| crystal | method | remark | result |
|---|---|---|---|
| amorphous W60Si20N20 (at.%) | DFT-r2SCAN | a learned potential made the glass | harmonic specific heat at 100 K 0.104 J/g·K; harmonic specific heat at 150 K 0.135 J/g·K; harmonic specific heat at 200 K 0.155 J/g·K; harmonic specific heat at 250 K 0.169 J/g·K; harmonic specific heat at 300 K 0.178 J/g·K; harmonic specific heat at 400 K 0.190 J/g·K |
| amorphous As28Se21S51 | r2SCAN+rVV10 | a learned potential made the glass | harmonic specific heat at 100 K 0.274 J/g·K; harmonic specific heat at 150 K 0.342 J/g·K; harmonic specific heat at 200 K 0.383 J/g·K; harmonic specific heat at 250 K 0.407 J/g·K; harmonic specific heat at 300 K 0.422 J/g·K; harmonic specific heat at 400 K 0.438 J/g·K |
| amorphous (Nb2O5)0.291(La2O3)0.283(HfO2)0.425 | r2SCAN+rVV10 | a learned potential made the glass | harmonic specific heat at 500 K 0.410 J/g·K; harmonic specific heat at 600 K 0.422 J/g·K |
| amorphous Hf57La43 oxide | r2SCAN+rVV10 | a learned potential made the glass | harmonic specific heat at 100 K 0.137 J/g·K; harmonic specific heat at 150 K 0.196 J/g·K; harmonic specific heat at 200 K 0.239 J/g·K; harmonic specific heat at 250 K 0.270 J/g·K; harmonic specific heat at 300 K 0.292 J/g·K; harmonic specific heat at 400 K 0.319 J/g·K |
| amorphous Ge18As41Te41 | r2SCAN+rVV10 | a learned potential made the glass | harmonic specific heat at 100 K 0.191 J/g·K; harmonic specific heat at 150 K 0.223 J/g·K; harmonic specific heat at 200 K 0.237 J/g·K; harmonic specific heat at 250 K 0.245 J/g·K; harmonic specific heat at 300 K 0.249 J/g·K; harmonic specific heat at 400 K 0.253 J/g·K |
| amorphous Si77Sr23 oxide | r2SCAN+rVV10 | a learned potential made the glass; the cells have voids | harmonic specific heat at 500 K 0.796 J/g·K; harmonic specific heat at 600 K 0.843 J/g·K |
| amorphous (HfO2)0.652(Y2O3)0.087(ZrO2)0.174(MgO)0.087 | r2SCAN+rVV10 | a learned potential made the glass | harmonic specific heat at 100 K 0.133 J/g·K; harmonic specific heat at 150 K 0.202 J/g·K; harmonic specific heat at 200 K 0.256 J/g·K; harmonic specific heat at 250 K 0.295 J/g·K; harmonic specific heat at 300 K 0.324 J/g·K; harmonic specific heat at 400 K 0.360 J/g·K |
| Zr66.7Co33.3 glass | DFT-r2SCAN | a learned potential made the glass | harmonic specific heat at 100 K 0.220 J/g·K; harmonic specific heat at 150 K 0.263 J/g·K; harmonic specific heat at 200 K 0.282 J/g·K; harmonic specific heat at 250 K 0.292 J/g·K; harmonic specific heat at 300 K 0.297 J/g·K; harmonic specific heat at 400 K 0.303 J/g·K |
| amorphous As28Se72 | r2SCAN+rVV10 | a learned potential made the glass | harmonic specific heat at 100 K 0.227 J/g·K; harmonic specific heat at 150 K 0.268 J/g·K; harmonic specific heat at 200 K 0.288 J/g·K; harmonic specific heat at 250 K 0.299 J/g·K; harmonic specific heat at 300 K 0.305 J/g·K; harmonic specific heat at 400 K 0.312 J/g·K |
| amorphous (HfO2)0.526(Al2O3)0.143(ZrO2)0.194(SiO2)0.137 | r2SCAN+rVV10 | a learned potential made the glass | harmonic specific heat at 100 K 0.141 J/g·K; harmonic specific heat at 150 K 0.219 J/g·K; harmonic specific heat at 200 K 0.283 J/g·K; harmonic specific heat at 250 K 0.333 J/g·K; harmonic specific heat at 300 K 0.370 J/g·K; harmonic specific heat at 400 K 0.421 J/g·K |
| amorphous As31Se69 | r2SCAN+rVV10 | a learned potential made the glass | harmonic specific heat at 100 K 0.227 J/g·K; harmonic specific heat at 150 K 0.268 J/g·K; harmonic specific heat at 200 K 0.288 J/g·K; harmonic specific heat at 250 K 0.299 J/g·K; harmonic specific heat at 300 K 0.305 J/g·K; harmonic specific heat at 400 K 0.312 J/g·K |
| amorphous (SnO2)0.551(In2O3)0.261(Ga2O3)0.188 | r2SCAN+rVV10 | a learned potential made the glass | harmonic specific heat at 500 K 0.457 J/g·K; harmonic specific heat at 600 K 0.472 J/g·K |
| amorphous Ge44Si13Te13S30 | r2SCAN+rVV10 | a learned potential made the glass | harmonic specific heat at 100 K 0.230 J/g·K; harmonic specific heat at 150 K 0.291 J/g·K; harmonic specific heat at 200 K 0.327 J/g·K; harmonic specific heat at 250 K 0.349 J/g·K; harmonic specific heat at 300 K 0.363 J/g·K; harmonic specific heat at 400 K 0.379 J/g·K |
| amorphous W56N39Zr5 | DFT-r2SCAN | a learned potential made the glass | harmonic specific heat at 100 K 0.0994 J/g·K; harmonic specific heat at 150 K 0.130 J/g·K; harmonic specific heat at 200 K 0.152 J/g·K; harmonic specific heat at 250 K 0.168 J/g·K; harmonic specific heat at 300 K 0.180 J/g·K; harmonic specific heat at 400 K 0.195 J/g·K |
| amorphous (La2O3)0.538(HfO2)0.462 | r2SCAN+rVV10 | a learned potential made the glass | harmonic specific heat at 500 K 0.346 J/g·K; harmonic specific heat at 600 K 0.354 J/g·K |
| amorphous Si37B18C5H40 (at.%, 2.195 g/cc) | r2SCAN+rVV10 | a learned potential made the glass; the alloy has partly unmixed | harmonic specific heat at 100 K 0.323 J/g·K; harmonic specific heat at 150 K 0.518 J/g·K; harmonic specific heat at 200 K 0.691 J/g·K; harmonic specific heat at 250 K 0.839 J/g·K; harmonic specific heat at 300 K 0.964 J/g·K; harmonic specific heat at 400 K 1.15 J/g·K |
| Fe44Co36B20 glass | DFT-r2SCAN | a learned potential made the glass | harmonic specific heat at 100 K 0.231 J/g·K; harmonic specific heat at 150 K 0.329 J/g·K; harmonic specific heat at 200 K 0.387 J/g·K; harmonic specific heat at 250 K 0.423 J/g·K; harmonic specific heat at 300 K 0.448 J/g·K; harmonic specific heat at 400 K 0.476 J/g·K |
| amorphous (La2O3)0.46(TiO2)0.54 | r2SCAN+rVV10 | a learned potential made the glass | harmonic specific heat at 100 K 0.188 J/g·K; harmonic specific heat at 150 K 0.272 J/g·K; harmonic specific heat at 200 K 0.332 J/g·K; harmonic specific heat at 250 K 0.374 J/g·K; harmonic specific heat at 300 K 0.404 J/g·K; harmonic specific heat at 400 K 0.441 J/g·K |
| amorphous (SiO2)0.62(ZnO)0.211(B2O3)0.094(Al2O3)0.076 | r2SCAN+rVV10 | a learned potential made the glass | harmonic specific heat at 500 K 0.900 J/g·K; harmonic specific heat at 600 K 0.956 J/g·K |
| amorphous (ZrO2)0.414(HfO2)0.299(La2O3)0.149(MgO)0.138 | r2SCAN+rVV10 | a learned potential made the glass | harmonic specific heat at 500 K 0.424 J/g·K; harmonic specific heat at 600 K 0.437 J/g·K |
| amorphous As43Ge27Te30 | r2SCAN+rVV10 | a learned potential made the glass | harmonic specific heat at 100 K 0.198 J/g·K; harmonic specific heat at 150 K 0.234 J/g·K; harmonic specific heat at 200 K 0.251 J/g·K; harmonic specific heat at 250 K 0.259 J/g·K; harmonic specific heat at 300 K 0.264 J/g·K; harmonic specific heat at 400 K 0.270 J/g·K |
| amorphous Al50Si30Y20 oxide | r2SCAN+rVV10 | a learned potential made the glass | harmonic specific heat at 500 K 0.827 J/g·K; harmonic specific heat at 600 K 0.871 J/g·K |
| amorphous Ge21S79 | r2SCAN+rVV10 | a learned potential made the glass | harmonic specific heat at 500 K 0.584 J/g·K; harmonic specific heat at 600 K 0.593 J/g·K |
| amorphous As19Te8S73 | r2SCAN+rVV10 | a learned potential made the glass | harmonic specific heat at 500 K 0.500 J/g·K; harmonic specific heat at 600 K 0.506 J/g·K |
| amorphous Zr50Mo38N12 | DFT-r2SCAN | a learned potential made the glass; some cells are partly ordered | harmonic specific heat at 100 K 0.180 J/g·K; harmonic specific heat at 150 K 0.226 J/g·K; harmonic specific heat at 200 K 0.250 J/g·K; harmonic specific heat at 250 K 0.265 J/g·K; harmonic specific heat at 300 K 0.273 J/g·K; harmonic specific heat at 400 K 0.283 J/g·K |
| amorphous Ga8Te80S12 | r2SCAN+rVV10 | a learned potential made the glass; the alloy has partly unmixed | harmonic specific heat at 100 K 0.177 J/g·K; harmonic specific heat at 150 K 0.198 J/g·K; harmonic specific heat at 200 K 0.208 J/g·K; harmonic specific heat at 250 K 0.213 J/g·K; harmonic specific heat at 300 K 0.216 J/g·K; harmonic specific heat at 400 K 0.219 J/g·K |
| amorphous Si26Te74 | r2SCAN+rVV10 | a learned potential made the glass | harmonic specific heat at 500 K 0.239 J/g·K; harmonic specific heat at 600 K 0.241 J/g·K |
| amorphous Al0.7Hf0.22Si0.08O0.931N0.479 | r2SCAN+rVV10 | a learned potential made the glass | harmonic specific heat at 500 K 0.613 J/g·K; harmonic specific heat at 600 K 0.644 J/g·K |
| amorphous Ge44Nb32Si24 oxide | r2SCAN+rVV10 | a learned potential made the glass; the cells have voids | harmonic specific heat at 500 K 0.646 J/g·K; harmonic specific heat at 600 K 0.677 J/g·K |
| amorphous Si0.53Mg0.39B0.08O1.241N0.219 | r2SCAN+rVV10 | a learned potential made the glass | harmonic specific heat at 100 K 0.266 J/g·K; harmonic specific heat at 150 K 0.437 J/g·K; harmonic specific heat at 200 K 0.581 J/g·K; harmonic specific heat at 250 K 0.698 J/g·K; harmonic specific heat at 300 K 0.793 J/g·K; harmonic specific heat at 400 K 0.933 J/g·K |
| amorphous Sn51Al30Ga19 oxide | r2SCAN+rVV10 | a learned potential made the glass | harmonic specific heat at 500 K 0.546 J/g·K; harmonic specific heat at 600 K 0.567 J/g·K |
| amorphous Ta64Hf36 oxide | r2SCAN+rVV10 | a learned potential made the glass | harmonic specific heat at 500 K 0.336 J/g·K; harmonic specific heat at 600 K 0.348 J/g·K |